Computed values

Formula & System & Functional & Remark & Result \\
\hline
charge-compensated V-doped monoclinic Hf$_{0.5}$Zr$_{0.5}$O$_{2}$ (P21/c) with V on 12.5% of the metal sites and metal vacancies on 3.12% of the metal sites & cell and ions relaxed to zero stress, single Zr$_{14}$Hf$_{13}$V$_{4}$O$_{64}$ SQS cell & DFT-HSE06 & - & tr(ε^S)/3 (static, relative) 20.6; minimum principal static dielectric constant (clamped, constant strain) 17.1; middle eigenvalue of the static dielectric tensor at fixed strain 21.4; highest principal component of the static clamped-strain permittivity 23.5 \\
tetragonal (P42/nmc) Hf0.5Zr0.5O2 with S on 6.25% of the anion sites & cell and ions relaxed to zero stress, single Hf$_{16}$Zr$_{16}$O$_{60}$S$_{4}$ SQS cell & DFT-HSE06 & the same calculation in r2SCAN+rVV10 missed its lab check; the tetragonal cell is distorted, and is tetragonal only on average & tr(ε^S)/3 (static, relative) 43.0; minimum principal static dielectric constant (clamped, constant strain) 20.9; middle eigenvalue of the static dielectric tensor at fixed strain 35.9; highest principal component of the static clamped-strain permittivity 72.1 \\
tetragonal (P42/nmc) ZrO2 with Bi on 6.25% of the cation sites and compensating vacancies on 1.56% of the O sites & stress-free, one quasi-random Zr30Bi2O63 cell & DFT-PBEsol & the same calculation in r2SCAN+rVV10 missed its lab check & tr(ε^S)/3 (static, relative) 51.4; minimum principal static dielectric constant (clamped, constant strain) 22.4; middle eigenvalue of the static dielectric tensor at fixed strain 58.2; highest principal component of the static clamped-strain permittivity 73.7 \\
ZrO$_{2}$ doped with 12.5% Nb (cation-site basis) in the polar orthorhombic Pca2_1 phase, with 3.12% cation vacancies (cation-site basis) as charge compensation & cell and ions relaxed to zero stress, single Zr$_{27}$Nb$_{4}$O$_{64}$ SQS cell & DFT-r2SCAN & - & tr(ε^S)/3 (static, relative) 28.3; static dielectric constant along the long a axis at fixed strain 23.5; ε$_{22}$^S (static) 29.1; static dielectric constant parallel to the polarization axis c at constant strain 32.2 \\
Si-substituted ZrO$_{2}$ with the tetragonal P42/nmc structure and an Si cation fraction of 6.25% & in-plane lattice fixed to the polar phase's (111) plane at +1% biaxial strain, most stable orientation of this phase, one Zr$_{30}$Si$_{2}$O$_{64}$ special quasirandom structure & DFT-r2SCAN & the same calculation in r2SCAN+rVV10 missed its lab check; the tetragonal cell is distorted, and is tetragonal only on average & tr(ε^S)/3 (static, relative) 32.7; static permittivity normal to the film at fixed strain, with its fourfold axis at about 55° to the film's normal 31.1; minimum principal static dielectric constant (clamped, constant strain) 21.9; middle eigenvalue of the static dielectric tensor at fixed strain 35.7; highest principal component of the static clamped-strain permittivity 40.6 \\
perovskite-phase SrTiO$_{3}$ with Zr occupying 1 of the Ti sites in 4 formula units & (111) film at 0% biaxial strain, space group P1, pseudocubic axes a ≤ b ≤ c, single domain at 0 K and fixed strain & r²SCAN+rVV10 with PBEsol's Born charges and ε∞ & this method missed its lab check; for one orientation of the dopants; the cell is polar, so this may be a frozen ferroelectric's response; omits the quantum motion that keeps real SrTiO3 non-polar & average static permittivity ⟨ε$_{s}$⟩ 101; static dielectric constant perpendicular to the film 88.6; static dielectric constant along a 121; static relative permittivity along the b axis 134; static dielectric constant along c 48.9 \\
Sc-doped, O-deficient Pca2_1 Hf$_{0.5}$Zr$_{0.5}$O$_{2}$ with Sc on 6.25% of cation sites and O vacancies on 1.56% (charge-compensating) plus 1.56% (uncompensated) of the O sites & cell and ions relaxed to zero stress, single Hf$_{15}$Zr$_{15}$Sc$_{2}$O$_{62}$ SQS cell & DFT-PBEsol & not checked against measurements & tr(ε^S)/3 (static, relative) 24.2; mean high-frequency relative permittivity 5.54; static dielectric constant along the long a axis at fixed strain 21.3; ε$_{22}$^S (static) 25.7; static dielectric constant parallel to the polarization axis c at constant strain 25.6 \\
perovskite polymorph of CaTiO$_{3}$ & (001) film clamped to the lattice of SrMoO3, space group Pmn21, pseudocubic axes a ≤ b, single domain at 0 K and fixed strain & r²SCAN+rVV10 with PBEsol's Born charges and ε∞ & this method missed its lab check; the cell is polar, so this may be a frozen ferroelectric's response; r2SCAN+rVV10 overestimates undoped CaTiO3's permittivity & average static permittivity ⟨ε$_{s}$⟩ 37.8; static dielectric constant perpendicular to the film 44.6; static dielectric constant along a 34.4; static relative permittivity along the b axis 34.4; static dielectric constant along c 44.6 \\
TiO$_{2}$ in the rutile structure & (101) film at +2% biaxial strain, space group P1, the ideal rutile cell's axes, single domain at 0 K and fixed strain & r²SCAN+rVV10 with PBEsol's Born charges and ε∞ & this method missed its lab check; its symmetry isn't settled; undoped rutile TiO2 comes out much too soft & average static permittivity ⟨ε$_{s}$⟩ 258; static dielectric constant perpendicular to the film 246; static dielectric constant along a 187; static relative permittivity along the b axis 185; static dielectric constant along c 403 \\
(Be, F) co-doped anatase TiO$_{2}$ (1 Be_Ti + 2 F_O in 8 f.u.) & lowest-energy configuration found, relaxed to zero stress, space group P1, parent anatase axes with a ≤ b, single domain at 0 K and constant strain & DFT-PBEsol & the same calculation in r2SCAN+rVV10 missed its lab check; the cell is polar, so this may be a frozen ferroelectric's response & average static permittivity ⟨ε$_{s}$⟩ 39.4; static dielectric constant along a 53.8; static relative permittivity along the b axis 40.3; static dielectric constant along c 24.1 \\
rocksalt MgO with 4 Mg replaced by Be in a supercell of 16 formula units & one quasi-random cell, (111) film at 0% biaxial strain, space group P1, pseudocubic axes a ≤ b ≤ c, single domain at 0 K and fixed strain & DFT (LDA) & the same calculation in r2SCAN+rVV10 missed its lab check; for one orientation of the dopants; r2SCAN+rVV10 misses the rise in permittivity seen in real (Be,Mg)O films & average static permittivity ⟨ε$_{s}$⟩ 9.80; static dielectric constant perpendicular to the film 9.13; static dielectric constant along a 9.44; static relative permittivity along the b axis 9.92; static dielectric constant along c 10.0 \\
tetragonal (P42/nmc) Hf0.5Zr0.5O2 with Gd on 6.25% of the cation sites and compensating vacancies on 1.56% of the O sites & clamped to the polar phase's (111) plane at -2% biaxial strain, in its own lowest orientation, one quasi-random Hf15Zr15Gd2O63 cell & DFT (LDA) & the same calculation in r2SCAN+rVV10 missed its lab check; the tetragonal cell is distorted, and is tetragonal only on average & tr(ε^S)/3 (static, relative) 30.8; static permittivity normal to the film at fixed strain, with its fourfold axis at about 55° to the film's normal 36.0; minimum principal static dielectric constant (clamped, constant strain) 21.5; middle eigenvalue of the static dielectric tensor at fixed strain 33.4; highest principal component of the static clamped-strain permittivity 37.5 \\
monoclinic (P21/c) Hf0.5Zr0.5O2 with Ca on 3.12% of the cation sites and compensating vacancies on 1.56% of the O sites & clamped to the polar phase's (111) plane at +3% biaxial strain, in its own lowest orientation, one quasi-random Zr16Hf15CaO63 cell & DFT (LDA) & not checked against measurements & tr(ε^S)/3 (static, relative) 19.5; out-of-plane static permittivity at fixed strain, long axis about 55° and twofold axis about 55° from the film normal, with the normal inside the obtuse monoclinic angle 19.9; mean high-frequency relative permittivity 5.21; minimum principal static dielectric constant (clamped, constant strain) 16.1; middle eigenvalue of the static dielectric tensor at fixed strain 20.6; highest principal component of the static clamped-strain permittivity 21.8 \\
monoclinic (P21/c) HfO2 with Sc on 12.5% of the cation sites and compensating vacancies on 3.12% of the O sites & clamped to the polar phase's (001) plane at -2% biaxial strain, in its own lowest orientation, one quasi-random Hf28Sc4O62 cell & DFT (LDA) & not checked against measurements & tr(ε^S)/3 (static, relative) 16.2; static permittivity normal to the film at fixed strain, with its long axis along the film's normal and its twofold axis in the film's plane 14.5; mean high-frequency relative permittivity 4.94; minimum principal static dielectric constant (clamped, constant strain) 14.2; middle eigenvalue of the static dielectric tensor at fixed strain 17.0; highest principal component of the static clamped-strain permittivity 17.5 \\
polar orthorhombic (Pca21) ZrO2 & (011) film at -2% biaxial strain & DFT-r2SCAN & not checked against measurements & tr(ε^S)/3 (static, relative) 24.6; out-of-plane static dielectric constant at fixed strain 26.7; mean high-frequency relative permittivity 5.05; static dielectric constant along the long a axis at fixed strain 20.6; ε$_{22}$^S (static) 26.7; static dielectric constant parallel to the polarization axis c at constant strain 26.6 \\
tetragonal (P42/nmc) Hf0.5Zr0.5O2 with Ce on 3.12% of the cation sites & stress-free, one quasi-random Zr16Hf15CeO64 cell & DFT-PBEsol & the same calculation in r2SCAN+rVV10 missed its lab check; functionals disagree widely & tr(ε^S)/3 (static, relative) 61.8; minimum principal static dielectric constant (clamped, constant strain) 19.6; middle eigenvalue of the static dielectric tensor at fixed strain 80.1; highest principal component of the static clamped-strain permittivity 85.7 \\